Simulation summary

Crystal & System & Method & Remark & Electron affinity (EA) [eV] \\
\hline
Sc2Ge2Se5 & sheet & r²SCAN+rVV10 & - & 4.77 \\
AgCl (silver(I) chloride) & two-dimensional crystal & PBEsol+D3(BJ) & - & 4.87 \\
ordered Hg$_{0.5}$Zn$_{0.5}$Cl$_2$ & two-dimensional crystal, uniaxial ΔL/L$_0$ = +0.75% along the in-plane direction orthogonal to a shortest lattice vector & revPBE & - & 4.95 \\
BiSbSe$_3$ & two-dimensional crystal & PBE0@PBE & - & 4.48 \\
S$_8$Sn$_3$Zr & two-dimensional crystal & DFT (PBE) & - & 5.84 \\
VReSe2S2 & sheet, +1% uniaxial strain in its plane, at right angles to a shortest lattice vector, other dimensions held & DFT (PBE) & doubtful & 4.35 \\
SnO (stannous oxide) & two-dimensional crystal, uniaxial ΔL/L$_0$ = +0.75% along the in-plane direction orthogonal to a shortest lattice vector & DFT (PBE) & - & 2.35 \\
FePTe$_3$ & two-dimensional crystal, uniaxial ΔL/L$_0$ = +4% along the in-plane direction orthogonal to a shortest lattice vector & DFT (PBEsol) & - & 4.73 \\
GeS$_4$Sb$_2$ & two-dimensional crystal & r²SCAN+rVV10 & doubtful & 4.87 \\
Hf$_2$PtS$_5$Se & two-dimensional crystal & WC & doubtful & 4.93 \\
GeSSe & two-dimensional crystal, lattice parameters set to SnSSe values & rev-vdW-DF2 & doubtful & 6.62 \\
MoS2 & sheet & DFT (PBE) & - & 4.25 \\
Bi4S3Te3 & sheet, +1.6% biaxial strain in its plane & HSE06 hybrid DFT & - & 5.04 \\
WReS$_{2}$Se$_{2}$ & freestanding sheet & revPBE & doubtful & 3.63 \\
ScAsSe2Te & sheet, on the lattice of ScSbSe2Te & PW91 & doubtful & 4.71 \\
S$_4$SnZr & two-dimensional crystal, lattice parameters set to ZrSnSe$_4$ values & HSE06 hybrid DFT & - & 6.08 \\
BrINbO & two-dimensional crystal & DFT (PBE) & - & 4.54 \\
GaSbSe$_3$ & two-dimensional crystal & DFT (PBEsol) & doubtful & 4.57 \\
InCl$_3$ (indium(III) chloride) & two-dimensional crystal & rSCAN & - & 4.07 \\
SrPbPBr & sheet & PBEsol+D3 & doubtful & 4.58 \\
Bi$_2$GeTe$_4$ & two-dimensional crystal & vdW-DF-C09 & - & 4.17 \\
GaTe (gallium(II) telluride) & two-dimensional crystal, lattice parameters set to GaSe values & HSE06 hybrid DFT & - & 3.29 \\
Bi$_2$Te$_3$ (bismuth(III) telluride) & two-dimensional crystal & DFT (PBE) & - & 4.48 \\
ordered Zn$_{0.5}$Cd$_{0.5}$Cl$_2$ & two-dimensional crystal & vdW-DF & - & 3.88 \\
Br$_6$PbTi & two-dimensional crystal, +1.6% uniaxial strain along the shortest lattice vector & HSE06 hybrid DFT & - & 4.80 \\
Bi$_2$SeTe$_2$ & two-dimensional crystal & HSE06@PBE & - & 4.22 \\
AsBiSeTe$_2$ & two-dimensional crystal & DFT-LDA & - & 4.79 \\
HfTe2I2 & sheet & r²SCAN+SOC & - & 4.09 \\
Ga$_3$In$_3$SSe$_2$Te$_3$ & two-dimensional crystal & DFT (PBE) & doubtful & 4.25 \\
ordered Hf$_{0.5}$Zr$_{0.5}$Se$_2$ & two-dimensional crystal, +3% uniaxial strain along the shortest lattice vector, other dimensions fixed & HSE06 hybrid DFT & - & 4.88 \\
PtO2 & sheet & PW91 & - & 5.57 \\
WTe$_2$ (tungsten telluride) & two-dimensional crystal & DFT (PBE) & - & 3.62 \\